Computed values

r2SCAN+rVV10 with HSE06 band edges gives a missing O atom in Rb₅LiO₂Te (P4/mmm) (under the most favorable growth conditions for the defect) (remark: further charges may be stable) a formation energy with Fermi level at valence band top (charge +2) of -0.71 eV, a formation energy with Fermi level at valence band top (charge +1) of -0.62 eV and a formation energy with Fermi level at valence band top (charge 0) of 0.72 eV.